According to r2SCAN, Rh5Fe3 (#65) has a shear modulus of elasticity of 82.1 GPa, a modulus of elasticity of 219 GPa, a negative ratio of transverse to axial strain of 0.33, a density ρ of 10.5 g/cm^3, a bulk modulus under hydrostatic loading of 220 GPa and a universal anisotropy of 2.0.

At the r2SCAN level, ordered MnGa0.5Al0.5 (#47) shows a shear modulus of elasticity of 74.9 GPa, a modulus of elasticity of 180 GPa, a negative ratio of transverse to axial strain of 0.20, a density ρ of 6.13 g/cm^3, a bulk modulus under hydrostatic loading of 100 GPa and a universal anisotropy of 0.90.

At the r2SCAN+rVV10 level, ScCu2YTe4 (#10) shows a shear modulus of elasticity of 25.7 GPa, a modulus of elasticity of 65.7 GPa, a negative ratio of transverse to axial strain of 0.28, a density ρ of 5.98 g/cm^3, a bulk modulus under hydrostatic loading of 49.6 GPa and a universal anisotropy of 0.57.

At the r2SCAN level, Ta2Sr4O9 (#176) shows a shear modulus of elasticity of 44.4 GPa, a modulus of elasticity of 115 GPa, a negative ratio of transverse to axial strain of 0.30, a density ρ of 6.04 g/cm^3, a bulk modulus under hydrostatic loading of 91.7 GPa and a universal anisotropy of 0.17.

At the r2SCAN level, Al2NiZr6 (#189) shows a shear modulus of elasticity of 56.1 GPa, a modulus of elasticity of 144 GPa, a negative ratio of transverse to axial strain of 0.28, a density ρ of 6.00 g/cm^3, a bulk modulus under hydrostatic loading of 109 GPa and a universal anisotropy of 0.02.

At the r2SCAN level, AgC3O4N (Pbca) shows a shear modulus of elasticity of 13.0 GPa, a modulus of elasticity of 34.9 GPa, a negative ratio of transverse to axial strain of 0.34, a density ρ of 3.63 g/cm^3, a bulk modulus under hydrostatic loading of 29.8 GPa and a universal anisotropy of 2.8.

At the r2SCAN level, Ga4InAu3Sr2 (#115) shows a shear modulus of elasticity of 28.3 GPa, a modulus of elasticity of 75.0 GPa, a negative ratio of transverse to axial strain of 0.33, a density ρ of 8.80 g/cm^3, a bulk modulus under hydrostatic loading of 71.5 GPa and a universal anisotropy of 0.42.

According to r2SCAN, MoGaGe (P3212) has a shear modulus of elasticity of 120 GPa, a modulus of elasticity of 293 GPa, a negative ratio of transverse to axial strain of 0.22, a density ρ of 8.78 g/cm^3, a bulk modulus under hydrostatic loading of 174 GPa and a universal anisotropy of 0.09.

At the r2SCAN level, In4MgCaS8 (#160) shows a shear modulus of elasticity of 16.8 GPa, a modulus of elasticity of 46.5 GPa, a negative ratio of transverse to axial strain of 0.38, a density ρ of 3.92 g/cm^3, a bulk modulus under hydrostatic loading of 66.7 GPa and a universal anisotropy of 2.4.

At the r2SCAN level, MoTi3C4 (#166) shows a shear modulus of elasticity of 209 GPa, a modulus of elasticity of 504 GPa, a negative ratio of transverse to axial strain of 0.21, a density ρ of 5.88 g/cm^3, a bulk modulus under hydrostatic loading of 286 GPa and a universal anisotropy of 0.04.

According to r2SCAN, PdNb2Si2 (#12) has a shear modulus of elasticity of 85.9 GPa, a modulus of elasticity of 225 GPa, a negative ratio of transverse to axial strain of 0.31, a density ρ of 7.53 g/cm^3, a bulk modulus under hydrostatic loading of 198 GPa and a universal anisotropy of 0.64.

According to r2SCAN, Al5PdTi (#123) has a shear modulus of elasticity of 60.9 GPa, a modulus of elasticity of 156 GPa, a negative ratio of transverse to axial strain of 0.28, a density ρ of 4.22 g/cm^3, a bulk modulus under hydrostatic loading of 117 GPa and a universal anisotropy of 0.28.

According to r2SCAN, LiCa2Si3 (Pnnm) has a shear modulus of elasticity of 39.1 GPa, a modulus of elasticity of 94.0 GPa, a negative ratio of transverse to axial strain of 0.20, a density ρ of 2.21 g/cm^3, a bulk modulus under hydrostatic loading of 51.9 GPa and a universal anisotropy of 0.12.

At the r2SCAN level, Mg2Pd3Ag (P4/mmm) shows a shear modulus of elasticity of 35.0 GPa, a modulus of elasticity of 95.3 GPa, a negative ratio of transverse to axial strain of 0.36, a density ρ of 8.37 g/cm^3, a bulk modulus under hydrostatic loading of 115 GPa and a universal anisotropy of 6.7.

At the r2SCAN level, ZnMn3C (#221) shows a shear modulus of elasticity of 92.5 GPa, a modulus of elasticity of 221 GPa, a negative ratio of transverse to axial strain of 0.19, a density ρ of 6.43 g/cm^3, a bulk modulus under hydrostatic loading of 120 GPa and a universal anisotropy of 0.09.

According to r2SCAN+rVV10, alpha-La2S3 has a shear modulus of elasticity of 36.8 GPa, a modulus of elasticity of 95.1 GPa, a negative ratio of transverse to axial strain of 0.29, a density ρ of 4.98 g/cm^3, a bulk modulus under hydrostatic loading of 76.4 GPa and a universal anisotropy of 0.13. When La2S3 (Pnma) is measured, the density is 4.9 g/cm³ (α, pycnometry).